Simulation summary

formula, space group, case, theory, result, experiment
BN, Cmc21, "nitrogen-site silicon, under +1% of biaxial strain in the (11-20) plane, 1 in 16", TPSS, computed maximum bandgap in the neighbourhood of the Fermi energy 2.825 eV; computed HOMO-LUMO gap 0.439 eV, "undoped BN (hexagonal, P63/mmc): band gap 5.95 eV (single crystal, direct, estimated from experiment)"
TaNbO5, P2/m, -, LAK, computed maximum bandgap in the neighbourhood of the Fermi energy 2.356 eV; computed HOMO-LUMO gap 2.356 eV, -
SiC, P3m1, "N substituting for C (site 4 of 5), 1 in 20", HSEsol, computed maximum bandgap in the neighbourhood of the Fermi energy 1.980 eV; computed HOMO-LUMO gap 0.000 eV, "undoped SiC (4H, P63mc): band gap 3.27 eV (298 K)"
ZrO2, P42/nmc, "neutral O vacancy, 24-atom cell", HSE06@PBE, computed maximum bandgap in the neighbourhood of the Fermi energy 3.698 eV; computed HOMO-LUMO gap 1.976 eV, "undoped ZrO2 (tetragonal, P42/nmc): band gap 5.8 eV"
GeSb2Te4, -, ultrathin sheet, HSE06@PBE, computed maximum bandgap in the neighbourhood of the Fermi energy 0.699 eV; computed HOMO-LUMO gap 0.699 eV, -
SiO2, Pna21, "neutral vacancy on the oxygen sublattice (site 2 of 2), 24-atom cell", HSE06@PBE, computed maximum bandgap in the neighbourhood of the Fermi energy 6.933 eV; computed HOMO-LUMO gap 6.933 eV, "undoped SiO2 (amorphous, fused silica): band gap 9.0 eV (298 K)"
MgZn5Se6 (magnesium zinc selenide), Pmm2, "neutral vacancy on the zinc sublattice (site 2 of 3), 24-atom cell", r2SCAN, computed maximum bandgap in the neighbourhood of the Fermi energy 1.967 eV; computed HOMO-LUMO gap 0.000 eV, -
Na4LiF5 (sodium lithium fluoride), R-3m, "sodium-site potassium (site 1 of 2), 1 in 12", PBEsol, computed maximum bandgap in the neighbourhood of the Fermi energy 6.288 eV; computed HOMO-LUMO gap 6.288 eV, -
InAl3O6 (indium aluminum oxide), R3, -, PBE0@PBE, computed maximum bandgap in the neighbourhood of the Fermi energy 5.926 eV; computed HOMO-LUMO gap 5.926 eV, -
Ga3ScAl2N6 (gallium scandium aluminum nitride), P31m, "gallium-site lead, 16.7% Pb", HSE06, computed maximum bandgap in the neighbourhood of the Fermi energy 1.163 eV; computed HOMO-LUMO gap 0.502 eV; total magnetization of the cell 0.996 μB; maximum atom-resolved spin moment 0.169 μB, -
Mg3ZnO4 (magnesium zinc oxide), Pmmm, "magnesium-site indium (site 1 of 2), 4.17% In", PBEsol, computed maximum bandgap in the neighbourhood of the Fermi energy 2.406 eV; computed HOMO-LUMO gap 0.000 eV, -
CsCNS, Pnma, -, HSE06, computed maximum bandgap in the neighbourhood of the Fermi energy 5.447 eV; computed HOMO-LUMO gap 5.447 eV, -
Cu2O, Pn-3m, "H substituting for O, 1 in 8", PBE+D4, computed maximum bandgap in the neighbourhood of the Fermi energy 0.754 eV; computed HOMO-LUMO gap 0.000 eV, undoped Cu2O (Pn-3m): band gap 2.2 eV (direct)
InGa2AlO6 (indium gallium aluminum oxide), R3, "aluminum-site magnesium, 1 in 4", PBEsol+D3, computed maximum bandgap in the neighbourhood of the Fermi energy 2.388 eV; computed HOMO-LUMO gap 0.000 eV, -
In2Al3Sb5, Cm, "neutral In-on-Al antisite (site 1 of 3), 30-atom cell", PBE0@PBE, computed maximum bandgap in the neighbourhood of the Fermi energy 1.466 eV; computed HOMO-LUMO gap 1.466 eV, -
SnGeSi2O8, Cmmm, -, PW91, computed maximum bandgap in the neighbourhood of the Fermi energy 2.327 eV; computed HOMO-LUMO gap 2.327 eV, -